Within LAK on r2SCAN geometries, an O atom (bonded to 2 In and 2 Zn; 2.84 Å from the defect) at interstitial H (charge -1; as H on metal; nearest metals Zn at 1.7 Å, In at 1.9 Å, Zn at 2.6 Å, In at 3.2 Å and In at 3.3 Å) in amorphous phase of In-Ga-Zn-O with 5:1:3 cation stoichiometry (remark: such values missed their lab check; a learned potential made the glass; usually not the lowest form at this charge; includes a lasting rearrangement of the glass) is found to have a nuclear quadrupole coupling constant C_Q of ¹⁷O of 2.39 MHz. scandium nitride in No. 225 (in shear on (111) along [11-2], other stresses relaxed) was studied in PBEsol (remark: past the first instability in r2SCAN), where its true stress in shear at 10.5% strain equals 17.3 GPa, its true stress in shear at 14% strain equals 22.7 GPa, its true stress in shear at 17.5% strain equals 27.5 GPa, its true stress in shear at 21% strain equals 31.8 GPa, its true stress in shear at 24.5% strain equals 35.3 GPa and its true stress in shear at 28% strain equals 38.3 GPa. a single Cu adatom at an A step (with a square microfacet) of Os(0001) was studied in transition-state theory on PBEsol with r2SCAN+rVV10's prefactor (remark: the same calculation in r2SCAN+rVV10 missed its lab check on barriers), where its step-edge diffusion hop rate per path along the lower side of the step at 25 °C equals 20 s⁻¹, its step-edge diffusion hop rate per path along the lower side of the step at 100 °C equals 4100 s⁻¹, its step-edge diffusion hop rate per path along the lower side of the step at 250 °C equals 1.8e+06 s⁻¹ and its step-edge diffusion hop rate per path along the lower side of the step at 400 °C equals 5.2e+07 s⁻¹. A loss peak (mostly the O-H stretch of hydrogen-bonded OH bonded to Si) in the infrared difference spectrum (after less before, reacting groups only, field normal to the surface, 20 cm-1 line width) of the step O-H* + (O)2Hf(NEtMe)2* → (O)3Hf(NEtMe)* + HNEtMe (earlier: Hf(NEtMe)4 binds at O-H and loses NEtMe as HNEtMe, then the grafted group loses NEtMe as HNEtMe to another O-H) on amorphous SiO2 with 4.1 OH per nm² (1.5 nm² cell) was studied in r2SCAN+rVV10 (remark: not checked against measurements; one small patch, and a learned potential made the glass; the product may have lower forms), where its IR intensity loss per cell (equivalent single line of the same peak height) equals 19 km/mol.